Formula, Space group, Method, Result
Sr2Zn3In5, "Ibam, No. 72", r2SCAN meta-GGA, ΔEf -0.40 eV atom⁻¹
Sc5Ga2Te2, "Cmce, No. 64", r2SCAN meta-GGA, μ0M 0.17 T; DOS spin polarization at EF 83 %
TlWAsO6, "Ima2, No. 46", r²SCAN shifted to the HSE06 gap, refractive index along the a axis at 589 nm 2.25; refractive index along the b axis at 589 nm 2.28; refractive index for 589 nm light polarised parallel to the c-axis 2.23
Sr2Pb2CuFeO6, "Pmc21, No. 26", r²SCAN + SOC, magnetocrystalline anisotropy K 0.33 MJ/m³; MAE 0.38 meV per magnetic atom
La3Cr2N6, "I4/mmm, No. 139", r2SCAN meta-GGA, plasma frequency 2.68 eV; r.m.s. Fermi speed 3.22 ×10⁵ m/s; ρλ 23.0 ×10⁻¹⁶ Ω m²; smallest intraband plasma frequency 0.26 eV; maximum Drude plasma frequency 3.27 eV; ρλ product along the best axis 15.4 ×10⁻¹⁶ Ω m²
TiIr3Zn2, "Cmmm, No. 65", r2SCAN meta-GGA, plasma frequency 4.68 eV; r.m.s. Fermi speed 8.03 ×10⁵ m/s; ρλ 18.5 ×10⁻¹⁶ Ω m²; smallest intraband plasma frequency 4.34 eV; maximum Drude plasma frequency 5.03 eV; ρλ product along the best axis 16.3 ×10⁻¹⁶ Ω m²
MnPt2Au, "I4/mmm, No. 139", r2SCAN meta-GGA, position of the reflectivity dip 630 nm; R at the reflectance dip 59 %
RbAgPuBr6, P-31c, r²SCAN+rVV10, ΔEf -1.41 eV atom⁻¹
Sr2ZrVO6, "P-1, No. 2", r²SCAN+U shifted to the HSE06 gap, refractive index extrapolated to infinite wavelength 2.12; optical dielectric constant 4.51; optical constant n at 589 nm 2.20; long-wavelength birefringence 0.077; birefringence at a wavelength of 589 nm 0.103; energy at which direct absorption first reaches 1 per micrometre 2.49 eV
YAg2Sn3Se6, "C2/m, No. 12", r²SCAN+rVV10, DOS at EF with SOC 0.31 per eV per atom
LiBa4Mo2N7, "P2/c, No. 13", HSE06 hybrid DFT, calculated band-gap energy 2.84 eV
Zr2Ta, Cm, r2SCAN meta-GGA, ε′(633 nm) -6.0; ε2 at 633 nm 16
C11b HfPd2, -, r2SCAN meta-GGA, CIE L* 67; CIELAB a* 2; CIE b* 0.00; chroma (C*ab) 2
SrCaRh2N2, P-4m2, r2SCAN meta-GGA, Rh 4d orbital occupancy per atom 8.0; occupied Rh 4d band centre relative to EF -2.42 eV; N 2p orbital occupancy per atom 4.2; occupied N 2p band centre relative to EF -4.27 eV
CrV2O6, "C2, No. 5", r²SCAN+U, convex hull distance ΔE_hull 60 meV/atom; calculated density 3.58 g/cm³
NbCrB4, "P6/mmm, No. 191", r2SCAN meta-GGA, cell volume per atom 8.6 Å³ per atom